DFT results

- UPS(100) (P4/nmm, #129), film thickness 14.8 Å: hybrid DFT (HSE06) density of states within about 0.2 eV of the Fermi level 0.172 states/eV per atom, spin polarisation near the Fermi level 31.97 %, largest spin moment on one atom 2.282 μB
- Ag-Zn-Ga compound Ag4Zn2Ga5 (C2/m, #12), (100) surface, film thickness 9.5 Å: hybrid DFT (HSE06) density of states within about 0.2 eV of the Fermi level 0.265 states/eV per atom